formula & theory & ideal work of separation [J/m²] & minimum interfacial distance [Å] & V$_{CPD}$ [eV] \\
\hline
PaN(111) on a Ni$_3$N(10$\bar{1}$1) substrate & r2SCAN+rVV10 & 5.21 & 2.22 & -1.37 \\